First-principles data

LDA predicts that InBiSb2Te6 (R3m) has an energy of formation of -0.18 eV/atom.

GGA-PBEsol gives Nb4HfC2N3 (R3m) an energy of formation of -1.13 eV/atom.